When O vacancy with added N near the amorphous HfO₂/amorphous SiO₂ interface (model 2) (0.3 Å into the amorphous HfO2 from interface 1) is calculated with HSE06 hybrid DFT (remark: one site in one model; the passivant doesn't stay bonded at the defect; its depth differs with its charge; this method missed its lab check), the isotropic N-14 hyperfine coupling constant of the atom with the largest spin density, charge state +4 is 5.4 MHz.
When the reaction Al-O + HCl → Al-Cl + H-O of one molecule with one Al-O bond in a-Al₂SiO₅ (lowest found in a search over such bonds) is calculated with rev-vdW-DF2 on r²SCAN+rVV10 geometries (remark: the same calculation in r2SCAN+rVV10 missed its lab check on reaction energies; a learned potential made the glass; the search is unsure in glasses with a metal; the attacked bond doesn't fully break), the energy of reaction from the separated gas molecule and glass, negative when energetically favored is -0.94 eV.
We ran r²SCAN ΔSCF on r²SCAN+rVV10 geometries on a surface N atom (bonded to 3 Si, and to Si of the adsorbate; level with the adsorbate-free surface's top heavy atom) beside intact adsorbed SiF4 on clean (0001) surface of β-Si₃N₄ (coverage 0.67 per nm²) (remark: its lab check passed, but had no case like this; the surface is metastable, as it has a lower form; partly dissociated, with a bond stretched by over 18%; at best metastable, as a reacted form is lower) and found that its N 1s core-level binding energy (CLBE, from the surface's pre-adsorption vacuum level, aligned to one measured peak) is 404.81 eV, its N 1s core-level shift with respect to the substrate line is 2.18 eV, its initial-state contribution to the N 1s core-level shift relative to the substrate peak is 2.11 eV and its ΔBE_final(N 1s) vs. substrate peak is 0.07 eV.
We ran r2SCAN meta-GGA on a Ga atom (bonded to 4 O; 3.95 Å from the defect) (the higher in shift of 2 such) at interstitial H (charge -1; as a hydroxyl; nearest metals Ga at 2.5 Å, In at 2.7 Å, Ga at 3.1 Å, In at 3.2 Å and Ga at 3.2 Å) in a-InGaO (In:Ga = 1:2) (remark: not checked against measurements; a learned potential made the glass; the structure isn't a minimum in HSE06; metals trap two of the electrons, and in HSE06 such forms are almost never as stable as charge +1; includes a lasting rearrangement of the glass; without the cell's charged background, about 0.2 eV higher per unit of positive charge; with the core hole its sign may differ) and found that its ΔEB(Ga 1s, initial state) with respect to the pristine-film Ga average is -0.05 eV and its Ga 1s BE shift (initial state only, same atom, defective minus pristine) is -0.02 eV.
We ran HSE06 on r²SCAN geometries on an Si interstitial at the Si-terminated core of the Lomer dislocation (pure edge) in cubic SiC (carborundum) [F4̄3m, no. 216] (Burgers vector 1/2⟨110⟩, line along ⟨110⟩, glide plane (001), core structure: 5/7 ring, one defect per 12.3 Å of line) (remark: the same calculation in r2SCAN missed its lab check in Si; an electronic state is unsure; the crystal between the cell's cores is strongly sheared) and found that its binding energy to the dislocation (positive = attractive) for a mid-gap Fermi level, charge state +1 at the core and +3 in the bulk is 5.95 eV, its binding energy to the dislocation in charge state +2 (positive = attractive) is 6.22 eV and its binding energy to the dislocation in charge state 0 (positive = attractive) is 7.88 eV.
When the Zn-vacancy pair (Zn_{Al}–V_{Al}) in 2H-aluminium nitride (charge -1, spin 3/2, about Cs symmetry, nucleus: Zn with 4 N at 1.97 to 2.03 Å, part of the defect, 1.97 Å from the atom with the most spin) is calculated with HSE06 hybrid DFT (remark: the isotropic part lacks core polarization), the smallest-magnitude principal value of the ⁶⁷Zn hyperfine tensor is -4.32 MHz, the principal component of A(⁶⁷Zn) with the second-largest absolute value is -6.76 MHz and the principal component of A(⁶⁷Zn) with the largest absolute value is -7.30 MHz.
We ran HSE06//r²SCAN+rVV10 on the reaction Br(g) → Br(surface) on Br-covered InP(110) at a coverage of 10.9 Br atoms/nm², starting from the clean surface (1.47 nm² cell) (remark: r2SCAN+rVV10 missed its lab check on metals; a rebuilt layer, which a real surface needn't reach) and found that its mean ΔE_rxn from zero up to this coverage is -2.32 eV.
We ran DD-RSH-CAM on Sc on Si's site in Si2CN4 [Aea2] (remark: this method missed its lab check on levels) and found that its E_ZPL (electron capture, initial charge 0) is 5.88 eV, its relaxation energy for electron capture in charge state 0 is 0.73 eV, its average phonon energy for electron capture in charge state 0 is 87 meV, its lower bound to the Huang-Rhys S factor for electron capture at a centre in charge state 0 is 8.4, its classical NMP barrier (e⁻ capture, initial charge state 0) is 9.16 eV and its PL peak position for radiative electron capture by the 0 charge state is 5.15 eV.
We ran rev-vdW-DF2 on SiHBr₃(a) → SiHBr₂(a) + Br(a) on the Si-terminated (110) face of Mo₅Si₃ (remark: not checked against measurements) and found that its energy change of the surface reaction, each species adsorbed on its own is -2.23 eV.
We ran HSE06 hybrid DFT on the As-Mn pair (As_{N}–Mn_{Ga}) in wurtzite gallium mononitride (charge +1, spin 3/2, about Cs symmetry, nucleus: As with 1 Mn at 2.28 Å and 3 Ga at 2.30 to 2.31 Å, part of the defect, 2.28 Å from the atom with the most spin) (remark: the isotropic part lacks core polarization; in a test radical the isotropic part was over 25% off the all-electron value) and found that its A_iso(⁷⁵As) is -35.8 MHz and its b(⁷⁵As) (anisotropic hf term, A∥ = a + 2b) is -27.4 MHz.
We ran DD-r²SCAN on a Te substitutional on O in wurtzite zinc monoxide [P6₃mc, no. 186] (net spin 0 μB at charge +6 and 1 μB at charge +5) (remark: the same atoms are lower as another defect; it has rearranged away from the named sites; one charge is never the lowest (negative U); an unsure charge correction; one vibration describes it poorly; the carrier changes its orbital on the way; from an extrapolated curve; such barriers missed their lab check, and real ones can be far lower) and found that its non-radiative electron-capture barrier by Marcus theory, starting from charge state +6 is 0.05 eV and its nonradiative hole capture barrier in the Marcus approximation, charge state +5 before capture is 0.09 eV.
When an orthorhombic (Pca2_1) ZrO₂(111) ferroelectric capacitor with Ru(0001) electrodes at zero bias (6 cation planes thick, hcp Ru strained to fit the film, abrupt single-domain model, polarization counted from cubic fluorite, with 1 O removed for each outermost cation at its top interface) is calculated with r²SCAN+rVV10 (remark: not checked against measurements), the average electron barrier of the two contacts, poled up minus poled down is -0.26 eV, the areal energy difference ΔE/A (polarised up minus polarised down) is 0.27 J/m2 and the first-order offset voltage applied to the top electrode to make Pup and P_down equally stable is -0.42 V.
When a C atom (bonded to H and 2 C; one of 2 alike) of intact adsorbed thiophene on bare monoclinic HfO2(-111) (coverage 0.76 per nm²) is calculated with r²SCAN+rVV10, the r(C-H) is 1.08 Å, the min. C-C bond distance is 1.36 Å, the maximum bond distance r_max(C–C) is 1.43 Å and the height above the topmost non-hydrogen atom of the adsorbate-free surface is 2.2 Å.
We ran rev-vdW-DF2 on the reaction Co(EtCp)2* → Co(cyclo[C(CHCH3)CHCHCHCH])(EtCp)* + H* on Co(0001) (remark: this method puts whole depositions too far uphill; an adsorbate's ring lies on the surface, and has nearly left its metal) and found that its energy change of the surface reaction, each species adsorbed on its own is -0.95 eV.
We ran r²SCAN molecular dynamics on the recoil ejection of GaCl from the surface of reconstructed amorphous InGaZnO₄ with OH, then OH replaced by Cl at 5.2 per nm² (kick along the outward normal to the group GaCl as a whole with ligands that it shared with its neighbours, which has 3 Ga-O and 1 Cl-In bonds to the surface and whose Ga lies 3.27 Å below the highest atom, 1.16 nm² cell at 0 K, one trajectory after a recoil of 15.49 eV) (remark: a learned potential made the glass) and found that its force on GaCl at 10.3 fs (positive back toward the surface) is 5.27 eV/Å, its force on GaCl at 20.8 fs (positive back toward the surface) is 6.44 eV/Å, its force on GaCl at 32.8 fs (positive back toward the surface) is 4.48 eV/Å, its force on GaCl at 46.3 fs (positive back toward the surface) is 2.51 eV/Å, its force on GaCl at 61.3 fs (positive back toward the surface) is 2.07 eV/Å and its force on GaCl at 79.3 fs (positive back toward the surface) is 2.06 eV/Å.
We ran r²SCAN+rVV10 on the band of the bend of OH bonded to Si (mixed with the Si-O stretch of O bonded to Hf and Si; the higher in wavenumber of 2 such; one mode per cell) at the reacting site before the step O-Hf(C5H5)(OH)2* + H2O → O-Hf(OH)3* + CpH (earlier: HfCp(NMe2)3 binds at O-H and loses NMe2 as HNMe2, then H2O replaces the grafted group's NMe2 with OH, releasing HNMe2 (twice)) on α-cristobalite SiO2(101) with 4.9 single silanols per nm² (1.6 nm² cell) (remark: not checked against measurements) and found that its surface-normal component of the infrared intensity per cell is 240 km/mol.
We ran CCSD(T)//ωB97X-D3(BJ) on gaseous TaO2 (name: tantalum dioxide) (remark: lacks much of the ion's spin-orbit lowering) and found that its AEA is 2.41 eV.
We ran r²SCAN+rVV10 on a 5-atom Fe cluster on bare GaAs(110) (unreacted with the surface) (remark: this method missed its lab check; a larger cell may hold a lower, longer shape; rests on an intact structure that is metastable against reacting with the surface; the heaped form may be barely stable, or a saddle; its magnetic state differs between methods; the flat form isn't level) and found that its total energy difference, heaped or upright configuration minus flat-lying configuration is -0.24 eV.
We ran r2SCAN meta-GGA on an O atom (bonded to 1 In and 3 Zn; 2.95 Å from the defect) at interstitial H (charge -1; as H on metal; nearest metals Zn at 1.7 Å, Zn at 1.7 Å, Zn at 2.5 Å, Zn at 2.7 Å and In at 3.0 Å) in amorphous oxide with a metal composition of In:Ga:Zn = 2:1:3 (remark: such values missed their lab check; a learned potential made the glass; usually not the lowest form at this charge; includes a lasting rearrangement of the glass) and found that its C_Q(¹⁷O) is 3.33 MHz and its η (EFG) is 0.49.
We ran HSE06 ΔSCF on r²SCAN+rVV10 geometries on an O atom (bonded to C, and to Al of the surface; accepting an H bond from O) of intact adsorbed acetylacetone (enol) on clean α-Al₂O₃(11̄02) slab (coverage 0.82 per nm²) (remark: not checked against measurements; at best metastable, as a reacted form is lower) and found that its shift in oxygen 1s binding energy from that of oxygen bonded to carbon in acetylacetone vapor is 1.10 eV.
We ran rev-vdW-DF2 on the reaction Rh(hfac)(CO)2* → Rh(CO)2* + hfac* on Rh(111) precovered with 7.6 H per nm² (1.57 nm² cell, hfac: hexafluoroacetylacetonate) (remark: the barrier may be too high, as the path starts above the reactants' lowest state) and found that its length of the breaking Rh-O bond in the transition state is 2.89 Å, its magnitude of the TS imaginary frequency with the slab atoms held fixed is 52 cm^-1, its total net Bader charge of the adsorbed species in the TS geometry is -1.03 e and its ZPVE correction to the forward barrier height is -0.03 eV.
We ran DD-PBE0 on HSE06 geometries on Ge on Zr's site next to Mg on Zr's site in monoclinic ZrO2 [P21/c] (charge -1, spin 1/2, about C1 symmetry, nucleus: Zr with 7 O at 2.01 to 2.33 Å, 2.16 Å from the atom with the most spin) (remark: this charge is never the stable one; the isotropic part is numerically unsure by about 3 MHz; the isotropic part lacks core polarization) and found that its isotropic hyperfine parameter a for zirconium-91 is 13.1 MHz.
When the gas-phase dissociative ionization e⁻ + VH(vinyl)3 → VH(vinyl)2⁺ (rearranged) + C2H3 + 2 e⁻ is calculated with B2GP-PLYP-D3(BJ)//ωB97X-D3(BJ) (remark: not checked against measurements), the 0 K thermochemical limit for the reaction is 8.08 eV.
When a S-site vacancy in zinc-blende ZnS (net spin 0 μB at charge +2 and 1 μB at charge +1) is calculated with r2SCAN meta-GGA (remark: one charge is never the lowest (negative U); from an extrapolated curve; such barriers missed their lab check, and real ones can be far lower), the electron capture barrier Eb (classical, CCD, initial charge state q = +2) is 0.03 eV.